First-principles data

r2SCAN run on Mg3Pd4Ga2 (P-3m1, trigonal) finished: ε′(633 nm) = -7.7, imaginary permittivity ε″ at 633 nm = 5.9
r2SCAN run on Fe7Ge (I4/mmm) finished: ε′(633 nm) = -5.9, imaginary permittivity ε″ at 633 nm = 20
r2SCAN run on LaZrCo (P4/nmm) finished: ε′(633 nm) = 2.6, imaginary permittivity ε″ at 633 nm = 24
r2SCAN run on Nb6WAl (Amm2, orthorhombic) finished: ε′(633 nm) = -10, imaginary permittivity ε″ at 633 nm = 29
r2SCAN run on ScNi4Cu8 (I4/mmm, tetragonal) finished: ε′(633 nm) = -5.3, imaginary permittivity ε″ at 633 nm = 21
r2SCAN run on Pd8Ga2B (C2/m, monoclinic) finished: ε′(633 nm) = -5.4, imaginary permittivity ε″ at 633 nm = 19
r2SCAN run on La2MgCo (P4/mmm, tetragonal) finished: ε′(633 nm) = -1.7, imaginary permittivity ε″ at 633 nm = 21
r2SCAN run on Ti2Zn3Ga (Pmm2, orthorhombic) finished: ε′(633 nm) = 1.3, imaginary permittivity ε″ at 633 nm = 15
r2SCAN run on Ti2TaSi2 (P4/mbm, tetragonal) finished: ε′(633 nm) = 2.3, imaginary permittivity ε″ at 633 nm = 18
r2SCAN run on ZrTiMoRh (P4mm, tetragonal) finished: ε′(633 nm) = 0.18, imaginary permittivity ε″ at 633 nm = 27
r2SCAN run on Ti2PdN (Cmcm, orthorhombic) finished: ε′(633 nm) = 0.13, imaginary permittivity ε″ at 633 nm = 21
r2SCAN run on Au3Sn4As (Cmmm, orthorhombic) finished: ε′(633 nm) = -33, imaginary permittivity ε″ at 633 nm = 23
r2SCAN run on YHf3Zr2N6 (C2/m, monoclinic) finished: ε′(633 nm) = -14, imaginary permittivity ε″ at 633 nm = 5.0
r²SCAN+rVV10 run on BiAlSe2 (R-3m, rhombohedral) finished: ε′(633 nm) = 10, imaginary permittivity ε″ at 633 nm = 6.5
r2SCAN run on Sc4Se2S (Cmmm) finished: ε′(633 nm) = -6.4, imaginary permittivity ε″ at 633 nm = 13
r2SCAN run on Mg4Pd2Zn3 (P-3m1, trigonal) finished: ε′(633 nm) = -5.6, imaginary permittivity ε″ at 633 nm = 24